Calculated properties

Q: What does GGA-PBEsol give for the Sc5InN6(100) surface [No. 12] (4.8 Å thick)?
A: The surface energy σ is 3.16 J/m².

Q: What does PET-OMat-S (machine-learned potential) give for a neutral vacant Cu site (4-fold site) in SrCu2Sb2 [No. 129] (30-atom cell, μ_i = μ_i(pure element))?
A: The E_form is 0.13 eV.

Task: estimate the LDA result for a neutral vacant O site (next to 2 Ir) in Ba2IrO4 [No. 139] (cell size N_atoms = 35).
Answer: D(E) averaged from about 0.4 eV below to about 0.4 eV above E_F 0.494 states/eV per atom

Q: What does B3LYP give for a neutral Si antisite on the Mg site in ordered Mg2Sn0.5Si0.5O4 [No. 216] (cell size N_atoms = 28) (remark: doubtful: the moment doesn't fit the electron count, so bands are partly filled on this k-mesh)?
A: The computed widest band gap in the vicinity of the Fermi level is 2.278 eV, the computed HOMO-LUMO gap is 0.000 eV, the net μ_spin per cell is 1.5 μB and the largest on-site spin moment is 0.314 μB.

Task: estimate the r²SCAN result for ordered Ga0.6Al0.4P0.2As0.8 [No. 160].
Answer: a 3.980 Å and unit-cell parameter c 48.74 Å

Q: What does PET-OMat-S (machine-learned potential) give for ZrMoN2 [No. 187] (remark: without LO-TO splitting)?
A: The highest optical phonon frequency at Γ is 562 cm-1.

Task: estimate the SevenNet-0 (machine-learned potential) result for a neutral B vacancy (site 2 of 5) in GaB5N5P [P3m1] (48-atom cell, from the pure elements).
Answer: E_form 4.12 eV

Task: estimate the r2SCAN+D3(BJ) result for a 2D slab of HgPSe3 [No. 15] (1 layer thick).
Answer: average distance from each atom to its closest neighbor 2.256 Å, thickness between the outermost atoms 4.254 Å, a 6.485 Å and lattice parameter b 6.711 Å

Task: estimate the GGA-PBE result for the (110) surface of Co [Fm-3m] (11.2 Å film).
Answer: workfunction 4.42 eV
When Co (fcc, Fm-3m) is measured, the work function is 5 eV.

Q: What does r²SCAN give for ordered MgSi0.5Ge0.5O3 [No. 146]?
A: The a is 4.843 Å and the unit-cell parameter c is 13.60 Å.

Task: estimate the GGA-PBE result for a sheet of Bi2InSbTe6.
Answer: a 4.377 Å, lattice parameter b 7.570 Å and thickness between the outermost atoms 7.471 Å

Task: estimate the r²SCAN result for Ta3WO8 [No. 12].
Answer: enthalpy of formation -2.59 eV per atom